Simulation summary

compound	symmetry	method	energy of mixing ΔE_mix (reference states: Hf2SnSiO8 and Hf2GeSiO8, both in space group I-4m2) [meV per atom]
ordered HfSn0.25Ge0.25Si0.5O4	P-4m2, tetragonal	PBE	2.122